DFT results

Q: What does DFT (PBEsol) give for the (010) surface of TlSbO4 [Cmmm, No. 65] (10.8 Å thick)?
A: The surface energy σ is 0.4 J/m^2.